## La2AgIrO6 in R-3
r2SCAN meta-GGA results
average net Bader charge per Ag atom: 0.73 e
average net Bader charge per La atom: 2.16 e
average net Bader charge per Ir atom: 1.94 e
average net Bader charge per O atom: -1.17 e

## K3FeOs2O9 in P-3m1
r²SCAN+U results
average net Bader charge per K atom: 0.84 e
average net Bader charge per Fe atom: 1.93 e
average net Bader charge per Os atom: 2.56 e
average net Bader charge per O atom: -1.07 e

## NbFeRh6 in P4/mmm
r2SCAN meta-GGA results
average net Bader charge per Nb atom: 1.51 e
average net Bader charge per Fe atom: 0.79 e
average net Bader charge per Rh atom: -0.38 e

## Sc3Cu2Zn7 in R-3m
r2SCAN meta-GGA results
average net Bader charge per Sc atom: 1.51 e
average net Bader charge per Cu atom: -0.45 e
average net Bader charge per Zn atom: -0.52 e

## Pd2Sn4Sb in R-3m
r2SCAN meta-GGA results
average net Bader charge per Pd atom: -0.76 e
average net Bader charge per Sn atom: 0.42 e
average net Bader charge per Sb atom: -0.16 e

## DyZnIn in P63/mmc
r2SCAN meta-GGA results
average net Bader charge per Dy atom: 1.44 e
average net Bader charge per Zn atom: -0.53 e
average net Bader charge per In atom: -0.91 e

## Ba12Pd5O2 in C2/m
r2SCAN meta-GGA results
average net Bader charge per Ba atom: 1.00 e
average net Bader charge per Pd atom: -1.80 e
average net Bader charge per O atom: -1.49 e

## InSn5 in Cmmm
r2SCAN meta-GGA results
average net Bader charge per In atom: 0.13 e
average net Bader charge per Sn atom: -0.03 e

## Rb3P6N11 in P4_132
r2SCAN meta-GGA results
average net Bader charge per Rb atom: 0.86 e
average net Bader charge per P atom: 3.63 e
average net Bader charge per N atom: -2.22 e

## Ca6N3ICl2 in P-3m1
r2SCAN meta-GGA results
average net Bader charge per Ca atom: 1.45 e
average net Bader charge per N atom: -2.04 e
average net Bader charge per I atom: -0.82 e
average net Bader charge per Cl atom: -0.87 e

## Heusler Cu2TiIn in Fm-3m
r2SCAN meta-GGA results
average net Bader charge per Cu atom: -0.65 e
average net Bader charge per Ti atom: 1.31 e
average net Bader charge per In atom: -0.01 e

## BaCdPF in P4/nmm
r2SCAN meta-GGA results
average net Bader charge per Ba atom: 1.58 e
average net Bader charge per Cd atom: 0.50 e
average net Bader charge per P atom: -1.22 e
average net Bader charge per F atom: -0.86 e

## AcPSe in I4mm
r²SCAN+rVV10 results
average net Bader charge per Ac atom: 1.94 e
average net Bader charge per P atom: -0.63 e
average net Bader charge per Se atom: -1.31 e

## Mg2Ni3Ga in R-3m
r2SCAN meta-GGA results
average net Bader charge per Mg atom: 1.58 e
average net Bader charge per Ni atom: -0.95 e
average net Bader charge per Ga atom: -0.31 e

## Li2PtCl6 in Pnnm
r2SCAN meta-GGA results
average net Bader charge per Li atom: 0.91 e
average net Bader charge per Pt atom: 1.09 e
average net Bader charge per Cl atom: -0.49 e

## URh6Pb in P4/mmm
r2SCAN meta-GGA results
average net Bader charge per U atom: 1.48 e
average net Bader charge per Rh atom: -0.34 e
average net Bader charge per Pb atom: 0.59 e

## Sc8PtAl2 in Immm
r2SCAN meta-GGA results
average net Bader charge per Sc atom: 1.13 e
average net Bader charge per Pt atom: -3.56 e
average net Bader charge per Al atom: -2.73 e

## Sc5NiPt4 in P4/mmm
r2SCAN meta-GGA results
average net Bader charge per Sc atom: 1.64 e
average net Bader charge per Ni atom: -1.41 e
average net Bader charge per Pt atom: -1.70 e

## K3Mg20In14 in Pm-3m
r2SCAN meta-GGA results
average net Bader charge per K atom: 0.73 e
average net Bader charge per Mg atom: 1.35 e
average net Bader charge per In atom: -2.09 e

## Rb6H2ICl3 in C2/m
r²SCAN+rVV10 results
average net Bader charge per Rb atom: 0.82 e
average net Bader charge per H atom: -0.79 e
average net Bader charge per I atom: -0.79 e
average net Bader charge per Cl atom: -0.86 e

## BaAu7Ge2 in Cmmm
r2SCAN meta-GGA results
average net Bader charge per Ba atom: 1.43 e
average net Bader charge per Au atom: -0.34 e
average net Bader charge per Ge atom: 0.47 e

## AlAsS3 in C2/m
r²SCAN+rVV10 results
average net Bader charge per Al atom: 2.36 e
average net Bader charge per As atom: 0.80 e
average net Bader charge per S atom: -1.05 e

## C8H12FeN2O4S in Pmc2_1
r²SCAN+rVV10 results
average net Bader charge per N atom: -1.15 e
average net Bader charge per H atom: 0.17 e
average net Bader charge per Fe atom: 1.46 e
average net Bader charge per C atom: 0.05 e
average net Bader charge per O atom: -1.42 e
average net Bader charge per S atom: 4.05 e

## C2H5FeN2O2S in P21/c
r²SCAN+rVV10 results
average net Bader charge per Fe atom: 1.03 e
average net Bader charge per C atom: -0.04 e
average net Bader charge per O atom: -0.44 e
average net Bader charge per N atom: 0.04 e
average net Bader charge per H atom: 0.04 e
average net Bader charge per S atom: -0.35 e